First-principles data

Within HSE06 ΔSCF on r²SCAN+rVV10 geometries, a surface N atom (bonded to H and Si, and to Ta of the adsorbate; 1.1 Å below the adsorbate-free surface's top heavy atom) beside intact adsorbed TaCl5 on amorphous Si3N4 with 4.3 NH2 and 4.3 NH per nm² (coverage 0.86 per nm²) (remark: its lab check passed, but had no case like this; one small patch, and a learned potential made the glass; the surface is metastable, as it has a lower form; a bond of the surface opens) is found to have a binding energy Eb of the nitrogen 1s level with respect to the vacuum level of the surface without adsorbates (calibrated to one measured line) of 401.24 eV and a N 1s binding energy shift relative to the substrate peak of 0.17 eV.